First-principles data

SnGe2Si4 in Imm2, neutral silicon monovacancy (VSi) (site 7 of 8), vs. pure elements, 28 atoms/cell; PET-OMAD-S (machine-learned potential); formation enthalpy: 1.86 eV
GeSi13 in C2; HISS+SOC; theoretical widest gap in the density of states around EF: 1.383 eV; theoretical energy gap between occupied and unoccupied states: 1.383 eV
Pt3Al in P4/mbm, Sb substituting for Al, 1 in 8; r2SCAN; electronic DOS in a window of about ±0.4 eV centered on the Fermi energy: 0.463 states/eV per atom
VPd7 in I4/mmm, (100) surface, 3.9 Å film; r2SCAN; electronic DOS in a window of about ±0.2 eV centered on the Fermi energy: 0.798 states/eV per atom
RbNiInCl6 in P312; r2SCAN+rVV10 (remark: doubtful: it includes the strain energy of another functional's geometry); formation energy per atom: -1.54 eV atom⁻¹
NbW2ReSe8 in Imm2, neutral tungsten-on-selenium antisite (WSe) (site 1 of 4), vs. pure elements, 24 atoms/cell; rVV10; formation enthalpy: 5.49 eV
SrCaAg2As2 in P-3m1; HISS; theoretical energy band gap: 0.71 eV
Sr2CaPt7Al2 in R-3m, aluminum-site cadmium (CdAl), doped with 12.5% cadmium; BEEF-vdW; electronic DOS in a window of about ±0.4 eV centered on the Fermi energy: 0.419 states/eV per atom
USiS in P4/nmm, neutral interstitial hydrogen (H_{i}), simulation box of 24 atoms; PBEsol; displacement d_max of the most displaced host atom: 0.194 angstrom
L10 CoNi in P4/mmm, (110) surface, 5.1 Å film; TM; WF: 4.79 eV
Sr2SbBr in I41/amd; GW (G0W0@r2SCAN); theoretical energy band gap: 2.12 eV
V3B3C in Cmcm; r2SCAN+D3(BJ); theoretical energy band gap: 0.00 eV
Nb6Si5 in C2/c, niobium-site tantalum (TaNb) (8-fold site), site fraction 1/24; vdW-DF-C09; electronic DOS in a window of about ±0.4 eV centered on the Fermi energy: 0.538 states/eV per atom
platinum (Pt), slab model of the (111) surface, roughly 9 Å in thickness, outermost Pt sites occupied by Ni; HSE06 (remark: doubtful: the cells may be in different spin or electronic states, so their differences needn't come from the stated change); magnetic moment per atom: 0.71 μB/atom
Ni3ZnSi2 in P6/mmm, neutral zinc-on-silicon antisite (ZnSi), vs. pure elements, 36 atoms/cell; WC (remark: doubtful: it includes the strain energy of another functional's geometry); formation enthalpy: 1.18 eV
NaMnCl3 in R-3, (10-11) surface, 16.2 Å film; r2SCAN; ionization potential (IP): 5.90 eV
BaMnZnF6 in P312, neutral fluorine monovacancy (VF), simulation box of 27 atoms; PBEsol; total spin moment ms of the cell: 14 μB; largest atomic spin magnetic moment: 4.441 μB
barium holmium niobate (Ba2HoNbO6) in Fm-3m, (110) facet, slab thickness = 5.9 Å; PBEsol; ionization potential (IP): 4.33 eV
RuIr3 in P63/mmc, ruthenium-site cobalt (CoRu), site fraction 1/6; HSE12s; electronic DOS in a window of about ±0.4 eV centered on the Fermi energy: 0.780 states/eV per atom; spin polarization near the Fermi level: 20.37 %; total spin moment ms of the cell: 2.64 μB; largest atomic spin magnetic moment: 2.629 μB
NiAuSn6 in C2/m; PBEsol; electronic DOS in a window of about ±0.4 eV centered on the Fermi energy: 0.492 states/eV per atom; G_VRH: 11.05 GPa; Hill-averaged Young's modulus: 31.50 GPa; νH: 0.425; isotropic aggregate VP: 3.266 km/s; vt (polycrystal): 1.181 km/s
CaGa4O7 in C2/c, Re substituting for Ga (site 2 of 2), 1 in 8; HSE06 (remark: doubtful); largest atomic spin magnetic moment: 1.026 μB
La8SiSb5Bi2 in Ibam, closely spaced dopants; PBEsol; electronic DOS in a window of about ±0.4 eV centered on the Fermi energy: 0.500 states/eV per atom; defect–defect interaction energy (negative if attractive): -0.024 eV
Cs2IrClBr5 in I4mm, (100) facet, slab thickness = 3.7 Å; PBEsol; magnetic moment per atom: 0.11 μB/atom
D019 Ti3In, indium-site arsenic (AsIn), doped with 25% arsenic; r2SCAN; unit-cell parameter a: 5.835 angstrom; unit-cell edge length c: 4.724 angstrom; average distance from the impurity site to the 12 nearest atoms: 2.879 angstrom; change in average atomic volume: -3.295 %